We ran r2SCAN meta-GGA on the (010) surface of N5Sr2W2 [C2/m] (N5Sr2W2-terminated, with N5Sr2W2 beneath) and found that its work function Φ is 2.39 eV.

We ran HSE06 hybrid DFT on Si vacancy in SiC [P3m1] (site 1b at 1/3 2/3 0.2) and found that its charge-state transition level (+2/+1) referenced to the VBM is 1.31 eV, its charge-state transition level (+2/+1) under the CBM is 1.32 eV, its charge-state transition level (-1/-2) referenced to the VBM is 2.41 eV and its charge-state transition level (-1/-2) under the CBM is 0.22 eV.

When CoIn2O6Sn [R3] is calculated with r2SCAN meta-GGA, the size of the spin moment per cobalt atom with spin-orbit interaction included is 2.56 μB.

When the random-alloy phase of Ba3Bi0.75Sb0.25N [P63/mmc] is calculated with HSE06 hybrid DFT, the calculated energy band gap is 1.42 eV.

When a complex of a Si-on-Al substitution and a La-on-Al substitution in corundum (Al2O3) is calculated with PBE0 (remark: some electrons of La_Al–Si_Al(-3) may be the host's own; some electrons of Si_Al(-3) may be the host's own), the pair binding energy (positive means attraction) for (La_Al-Si_Al)^{-3} formed from La_Al^{0} + Si_Al^{-3} is 1.14 eV.

When the (0001) surface of Ba3Nb2O9Zn [P-3m1] (terminated by a half-occupied layer of Zn, with BaO3 beneath) is calculated with r2SCAN meta-GGA, the unoccupied surface-state depth (Ec − Ess) is 0.15 eV and the isotropic surface stress f (tensile positive) is -1.3 N/m.

When hole self-trapping in Pt3Se8Ta2 [Pbam] is calculated with r2SCAN meta-GGA (remark: no self-trapped carrier was found), the trapping energy is 0.00 eV.

We ran r2SCAN meta-GGA on the (100) surface of C4N4PtZn [P42/mcm] (terminated by a half-occupied layer of Zn, with 2 N beneath) and found that its isotropic surface stress f (tensile positive) is -0.7 N/m.